Computed values

* (110) K2LiGdH6 surface (Fm-3m, no. 225): r2SCAN (remark: may be polar) surface formation energy 0.54 J/m2
* (111) Cd2V2O7 surface (I4_1md, no. 109): r2SCAN+U (remark: may be polar) surface formation energy 0.99 J/m2
* (110) Rb2Zn3O4 surface (C2/c, no. 15): r2SCAN surface formation energy 0.42 J/m2
* Eu3IrC4 (C2/m), (311) surface: r2SCAN+rVV10 surface formation energy 1.06 J/m2
* (331) ThZrO4 surface (Fd-3m, no. 227): r2SCAN surface formation energy 1.01 J/m2
* Bi8In3IrTa3SbO28 (P1), (101) surface: r2SCAN (remark: may be polar) surface formation energy 0.89 J/m2
* (010) BaUO4 surface (Pbcm, no. 57): r2SCAN+rVV10 surface formation energy 1.04 J/m2
* (10-14) BaSr2Mg2Cu2P4 surface (P-3m1, no. 164): r2SCAN surface formation energy 0.79 J/m2